| compound | space group | case | theory | remark | result |
|---|---|---|---|---|---|
| amorphous Ga-Zn oxide (Ga:Zn = 2:1) | - | O atom (of those within 4 Å) whose 1s level changes most at interstitial H (charge -1) | LAK ΔSCF on r2SCAN geometries | not checked against measurements; a learned potential made the glass; without the cell's charged background, about 0.2 eV higher per unit of positive charge; most sites include a lasting rearrangement of the glass; most sites probably have a lower form | O 1s BE shift vs. the defect-free film's O mean (average of 6 sites) -0.28 eV; O 1s core-level binding energy shift relative to the O average in the defect-free film (minimum over 6 sites) -1.10 eV; maximum ΔEB(O 1s) over 6 sites, referenced to the mean for O in the defect-free film 0.33 eV |
| SiH2F* → SiH2* + F* on the Si-terminated C54-TiSi2(111) surface | - | - | rev-vdW-DF2 | not checked against measurements | reaction energy with each species adsorbed separately 0.09 eV |
| rearranged form of amorphous SiO2 with OH, after replacing 0.7 OH per nm² by F | - | reaction OH(surface) + HF(g) → F(surface) + H2O(g), 1.45 nm² cell | HSE06//r2SCAN+rVV10 | not checked against measurements; one patch of a glass that a learned potential made | integral reaction energy at this coverage, averaged from zero coverage -0.38 eV |
| aqueous-phase Si–H bond scission by H2O with HF assistance in the Si model cluster Si(SiH3)3-H | - | 3 further explicit waters, etchant at 1 mol/L, associative path | LC-ωPBE-D3(BJ)/SMD//B3LYP-D4 | this method missed its lab check | complexation free energy at 25 °C (reactant complex minus separated reactants) 28.8 kJ mol⁻¹; ΔG(separated reactants → TS1) for Si-O formation with 2 H transfers at 25 °C 138.2 kJ mol⁻¹; Gibbs free energy of the intermediate (adduct) relative to the separated reactants at 25 °C 132.4 kJ mol⁻¹; relative free energy of the product complex (PC) at 25 °C, with the sum of the isolated reactants set to zero -8.1 kJ mol⁻¹ |
| TaSi2 | P6222 | substitutional cobalt impurity at the tantalum site | RPBE | not checked against measurements; it's magnetic in only some functionals | relative formation energy of Co (most stable site = 0) under extreme Ta-rich conditions, at which a native defect forms at no energy cost 2.91 eV; relative formation energy of Co (most stable site = 0) under extreme Si-rich conditions, at which a native defect forms at no energy cost 0.00 eV; defect formation energy relative to the lowest-energy Co site, with chemical potentials halfway between their extremes 0.09 eV |
| clean surface of InGaZnO4 in the amorphous phase | - | Mo atom (bonded to 6 C) of intact adsorbed Mo(CO)6, coverage 0.86 per nm² | PBEsol ΔSCF on r2SCAN+rVV10 geometries | its lab check passed, but had no case like this; one small patch, and a learned potential made the glass; its calibration, in a metal, may not carry over; less sure for a transition metal in a compound | Mo 3d5/2 binding energy (referenced to the vacuum level of the adsorbate-free surface, calibrated to one measured line) 234.51 eV |
| acetic acid adsorbed on bare α-MoO3(010) | - | coverage 0.77 per nm², intact | r2SCAN+rVV10 | - | slab deformation energy 0.08 eV; adsorbate strain energy (distortion/interaction analysis) 0.03 eV; adsorbate-surface interaction energy E_int at the adsorbed geometry -0.67 eV; dispersion component of the adsorption energy from the nonlocal correlation functional -0.24 eV |
| Mg-doped wurtzite ZnO with Mg on 25% of cation sites, filling adjacent (0001) planes one after another | - | stress-free, Zn36Mg12O48 cell, single domain | r2SCAN meta-GGA | not checked against measurements | C11 209 GPa; C12 122 GPa; C13 107 GPa; C33 202 GPa; C44 42 GPa |
| an isolated pair of neutral Y and Ru atoms | - | lowest electronic state found, head-on collision, by centre-of-mass energy | scalar-relativistic Hartree-Fock | not checked against measurements | distance of closest approach r0 at E = 3000 eV 0.4728 Å |
| reaction H2* + Cl* → HCl* + H* on Al-terminated γ-TiAl(110) | - | - | RPBE//rev-vdW-DF2 | a lower path, on which other bonds change too, may exist | E_act vs. separately adsorbed reactants 1.52 eV |
| free-standing (110) slab of polar orthorhombic (Pca21) Hf0.5Zr0.5O2 with 8 cation layers | - | polar axis c, Hf and Zr in alternate planes, with 4 H2O taken up on each face per 37 Å² cell | r2SCAN on r2SCAN+rVV10 geometries | the same calculation in r2SCAN+rVV10 missed its lab check | surface energy σ (mean of both faces, relative to the crystal and free H2O at 0 K) -0.7 J/m²; adsorption energy per H2O relative to the bare film (negative if favorable) -1.376 eV |
| gas-phase dissociative ionization e⁻ + ZnMe(nPr) → Zn(nPr)⁺ + CH3 + 2 e⁻ | - | - | ωB97M-V//ωB97X-D3(BJ) | not checked against measurements | thermochemical threshold Eth(0 K) 9.96 eV |
| BH2 adsorbed on the Mo (110) facet | - | - | optB88-vdW//rev-vdW-DF2 | the same calculation in rev-vdW-DF2 missed its lab check | formation energy referenced to gas-phase BH3 and H2 -2.31 eV |
| fluorinated α-Al2O3(1-102), with 8.2 terminal F and 8.2 bridging F per nm² | - | band of the Al-F stretch of F bonded to Al (the lower in wavenumber of 2 such; 9 modes per cell), 1.2 nm² cell | rev-vdW-DF2 | not checked against measurements | integrated IR absorption intensity per cell, polarised along the surface normal 0.0 km/mol |
| electron-impact fragmentation of NiF(OH) gas into the cation Ni(OH)⁺ and the atomic anion F⁻ | - | - | r2SCAN-D4//ωB97X-D3(BJ) | not checked against measurements | thermochemical threshold Eth(0 K) 10.34 eV |
| F-doped Rh(111) (one substitutional F in the topmost layer) | - | F relaxes off the site | rev-vdW-DF2 | this method missed its lab check on pure metals | reaction energy for substituting F for Rh, consuming HF(g) and yielding ½ H2(g) and Rh(s) 1.14 eV; E_seg (vs. equivalent site 4.3 Å deep, negative when this site is preferred) -2.71 eV |
| MoCp adsorbed on Mo/Si-terminated tetragonal MoSi2(110) | - | - | optB88-vdW//rev-vdW-DF2 | the same calculation in rev-vdW-DF2 missed its lab check | reaction energy of formation from solid molybdenum, gaseous CH4 and gaseous H2 4.93 eV |
| W(CO)6 adsorbed on TiN(111) with a full monolayer of NH at the next N lattice sites | - | coverage 1.08 per nm², intact | r2SCAN+rVV10 | an idealized termination | slab deformation energy 0.01 eV; adsorbate strain energy (distortion/interaction analysis) 0.02 eV; adsorbate-surface interaction energy E_int at the adsorbed geometry -0.49 eV; dispersion component of the adsorption energy from the nonlocal correlation functional -0.37 eV |
| gaseous Ir(OH)⁺ | - | quartet, cation of: hydroxoiridium | ωB97M-V//ωB97X-D3(BJ) | the doublet is spin-contaminated, so the true gap may differ much | ΔE_elec (doublet − quartet) 0.28 eV |
| Cu | Fm-3m | Si in solid solution | r2SCAN meta-GGA | this method missed its lab check on differences between solutes | Q_vac (equilibrium, from the most stable site) 1.79 eV |
| tetragonal BaTiO3(001) film (space group P4mm) between two short-circuited SrO-terminated SrRuO3(001) electrodes | - | 17 cation planes thick, ending in TiO2, cubic perovskite SrRuO3 strained to fit the film, abrupt single-domain model, with Hf in place of all the outermost cations at its top interface, polarized toward the top interface, planes counted from the interface that the polarization points away from | r2SCAN+rVV10 | not checked against measurements | Fermi-level density of states of cation layer 1 0.042 per eV per cation; Fermi-level density of states of cation layer 2 0.0016 per eV per cation; Fermi-level density of states of cation layer 3 0.0015 per eV per cation; Fermi-level density of states of cation layer 4 3.6e-05 per eV per cation; Fermi-level density of states of cation layer 5 7.5e-05 per eV per cation; Fermi-level density of states of cation layer 6 1.4e-06 per eV per cation |
| gaseous Ti(SH)2⁺ | - | cation of: bis(sulfanyl)titanium | ωB97M-V//ωB97X-D3(BJ) | - | spin multiplicity of the lowest electronic state 2 |
| aqueous-phase Si(OH)3-C(SiH3)3 | - | before any attack on the bond shown by the dash | B3LYP-D4/C-PCM | - | Si(central)–C(leaving) bond length 1.853 Å |
| amorphous ternary oxide containing indium and zinc in a mole ratio of 1 to 1 | - | O atom (bonded to 1 In and 3 Zn at 1.91 to 2.21 Å), defect-free, quenched sample 4 | r2SCAN with semicore states | such values missed their lab check; a learned potential made the glass | ¹⁷O quadrupolar coupling constant C_Q 2.24 MHz |